DFT results

A (11-20)-oriented surface of calcium nitride chloride (Ca2NCl) (P63/mmc) (3.6 Å thick film) was studied in r2SCAN meta-GGA, where its surface energy γ equals 0.77 J m-2.
Within DFT (PBEsol), a (10-10)-oriented surface of NiSrSi2 (R-3m) (5.6 Å thick film) is found to have a surface energy γ of 1.40 J m-2.
The (010) surface of Sc3Cu (Immm) (9.5 Å film) was studied in DFT (PBEsol), where its surface energy γ equals 1.20 J m-2.
Within r2SCAN meta-GGA, a (110)-oriented surface of Al2CoIr (P4/mmm) (8.3 Å thick film) is found to have a surface energy γ of 2.26 J m-2.
A (11-20)-oriented surface of BiSrO3 (R-3) (6.1 Å thick film) was studied in HSE06 hybrid DFT, where its surface energy γ equals 0.58 J m-2.
Within HISS, the (11-20) surface of CsNaPH (P3m1) (10.2 Å film) (remark: doubtful: it includes the strain energy of another functional's geometry) is found to have a surface energy γ of 0.32 J m-2.
The (11-20) surface of Ga4BP4Sb (R3m) (7.6 Å film) was studied in MACE-MPA-0 (machine-learned potential), where its surface energy γ equals 0.34 J m-2.
The (11-20) surface of LaRhGe (P63/mmc) (6.4 Å film) was studied in r2SCAN+SOC (remark: doubtful: it includes the strain energy of another functional's geometry), where its surface energy γ equals 1.34 J m-2.
Within DFT (PBEsol), a (010)-oriented surface of ZnHgSSe (Pm) (14.1 Å thick film) is found to have a surface energy γ of 0.23 J m-2.
The (001) surface of EuH2 (Pnma) (6.9 Å film) was studied in r2SCAN meta-GGA (remark: doubtful: it includes the strain energy of another functional's geometry), where its surface energy γ equals 0.82 J m-2.
Within DFT (PBEsol), a (110)-oriented surface of NiRh3 (Pmmm) (6.5 Å thick film) is found to have a surface energy γ of 2.35 J m-2.
A (001)-oriented surface of LaCaSe2 (I41/amd) (8.9 Å thick film) was studied in HISS (remark: doubtful: it includes the strain energy of another functional's geometry), where its surface energy γ equals 0.47 J m-2.